Computed values

[hybrid DFT (HSE06)] KNiAsO4·H2O in Pmn21: calculated least direct gap = 5.15 eV
[r²SCAN+rVV10] RbPbP in P3m1: calculated least direct gap = 0.84 eV, calculated band gap with spin-orbit coupling = 0.58 eV
[hybrid DFT (HSE06)] CdGaSbSe in R3m: calculated least direct gap = 0.97 eV, calculated band gap with spin-orbit coupling = 0.74 eV, calculated least direct gap with spin-orbit coupling = 0.74 eV
[hybrid DFT (HSE06)] HfNb4S8 in P63/mmc: calculated least direct gap = 0.77 eV, calculated band gap with spin-orbit coupling = 0.37 eV, calculated least direct gap with spin-orbit coupling = 0.68 eV
[hybrid DFT (HSE06)] C12H13B2N in P-1: calculated least direct gap = 3.42 eV, calculated band gap with spin-orbit coupling = 3.36 eV
[hybrid DFT (HSE06)] C18H30N8NiO10 in P-1: calculated least direct gap = 3.61 eV
[GW (G0W0 from r²SCAN)] CuPt-ordered In0.5Ga0.5P: calculated least direct gap = 1.59 eV, quasiparticle weight at valence top = 0.77, quasiparticle weight at conduction bottom = 0.79, calculated band gap with spin-orbit coupling = 1.56 eV, calculated least direct gap with spin-orbit coupling = 1.56 eV [experiment: band gap 1.8 eV (CuPt-ordered, 298 K, spontaneously ordered sample, approximate value), band gap 1.85 eV (CuPt-ordered, 298 K, ordered alloy, smallest gap observed)]
[hybrid DFT (HSE06)] KAgGaF6 in C2: calculated least direct gap = 2.78 eV
[hybrid DFT (HSE06)] CeI2F in P63/mmc: calculated least direct gap = 3.57 eV
[hybrid DFT (HSE06)] antiperovskite Ca3SbN: calculated least direct gap = 1.10 eV, calculated band gap with spin-orbit coupling = 0.97 eV, calculated least direct gap with spin-orbit coupling = 0.97 eV
[hybrid DFT (HSE06)] ordered Sr1.5Ca0.5TcN3 in P-3m1: calculated least direct gap = 2.26 eV, calculated band gap with spin-orbit coupling = 2.13 eV
[r²SCAN+rVV10] RbNa2As in Pmmn: calculated least direct gap = 0.48 eV
[hybrid DFT (HSE06)] CdZn2PBr3 in Pm: calculated least direct gap = 2.62 eV, calculated band gap with spin-orbit coupling = 2.61 eV
[hybrid DFT (HSE06)] TeSe2 in R-3m: calculated least direct gap = 0.43 eV, calculated band gap with spin-orbit coupling = 0.26 eV, calculated least direct gap with spin-orbit coupling = 0.26 eV
[hybrid DFT (HSE06)] ordered Mg0.75Hg0.25S in Pmn21: calculated least direct gap = 3.22 eV, calculated band gap with spin-orbit coupling = 3.21 eV, calculated least direct gap with spin-orbit coupling = 3.21 eV
[hybrid DFT (HSE06)] FeInNpO6 in P42nm: calculated least direct gap = 2.88 eV
[hybrid DFT (HSE06)] Cu2NiV3(PO4)6 in P1: calculated least direct gap = 2.33 eV
[hybrid DFT (HSE06)] CoMn3O8 in R-3m: calculated least direct gap = 2.76 eV
[hybrid DFT (HSE06)] Cs3CeAc3S8 in R-3m: calculated least direct gap = 2.60 eV, calculated band gap with spin-orbit coupling = 2.42 eV, calculated least direct gap with spin-orbit coupling = 2.42 eV
[r²SCAN+rVV10] C30H22 in P-1: calculated least direct gap = 3.41 eV
[GW (G0W0 from r²SCAN)] K2AlF5 in P4/mmm: calculated least direct gap = 11.60 eV, quasiparticle weight at valence top = 0.83, quasiparticle weight at conduction bottom = 0.92
[GW (G0W0 from r²SCAN)] V2WO8 in Cm: calculated least direct gap = 3.07 eV, quasiparticle weight at valence top = 0.71, quasiparticle weight at conduction bottom = 0.74, calculated band gap with spin-orbit coupling = 2.72 eV, calculated least direct gap with spin-orbit coupling = 3.07 eV
[hybrid DFT (HSE06)] TlAg2NiF8 in P2/m: calculated least direct gap = 0.51 eV, calculated band gap with spin-orbit coupling = 0.51 eV
[hybrid DFT (HSE06)] ordered Cs0.5Na0.5BF4 in R-3: calculated least direct gap = 10.21 eV, calculated band gap with spin-orbit coupling = 10.18 eV